## low-cristobalite SiO2(101) (single-silanol coverage: 4.9 nm⁻²), band of the Si-C stretch of CH2 bonded to C and Si (mixed with the symmetric Si-O stretch of O bonded to two Si; skeletal bend at Si bonded to C, two Cl and O; one mode per cell) at the reacting site after the step O-H* + Si(nPr)Cl3 → O-Si(nPr)Cl2* + HCl, computational cell 1.6 nm² in area
DFT (PBEsol) results
remark: such values missed their lab check in r2SCAN+rVV10; the product may have lower forms
harmonic wavenumber: 762 1/cm

## hydroxylated monoclinic HfO2(001), with 7.6 bridging OH per nm², band of the O-H stretch of hydrogen-bonded OH bonded to two Hf (4 modes per cell), 1.1 nm² cell
HSE06-D3(BJ) results
remark: such values missed their lab check in r2SCAN+rVV10
intensity-weighted mean harmonic frequency: 3570 1/cm

## bare Ru(0001), band of the in-plane vibration of H bonded to three Ru (2 modes per cell) at the reacting site after the step Et* → CH2=CH2* + H* (earlier: Et is adsorbed alone), 1.0 nm² cell
r2SCAN+rVV10 results
remark: such values missed their lab check in r2SCAN+rVV10; the product may have lower forms
intensity-weighted mean harmonic frequency: 865 1/cm
harmonic vibrational frequency upon H-to-D isotopic substitution: 613 1/cm